F substituting for O at the (101) twin boundary in monoclinic HfO2, substituting for O 3.7 Å from the boundary plane, charge +1, one solute atom per 0.82 nm² by r²SCAN (remark: not checked against measurements; no finite-size charge correction) → segregation energy from a substitutional site in bulk HfO2 (negative if bound) -0.09 eV